First-principles data

Formula  Method  Remark  log10 k at 100 °C (high-pressure limit, k in cm³ molecule⁻¹ s⁻¹)  log10 k at 200 °C (high-pressure limit, k in cm³ molecule⁻¹ s⁻¹)  log10 k at 300 °C (high-pressure limit, k in cm³ molecule⁻¹ s⁻¹)  log10 k at 400 °C (high-pressure limit, k in cm³ molecule⁻¹ s⁻¹)
gas-phase Si(CH₃)₃(N(CH₃)₂) + HBr ⟶ SiBr(CH₃)₃ + HN(CH₃)₂  transition-state theory with Eckart tunneling on ωB97M-V//ωB97X-D3(BJ)  this method missed its lab check on rates; overstated, as the saddle lies below the reactants  -15.8  -15.5  -15.3  -15.2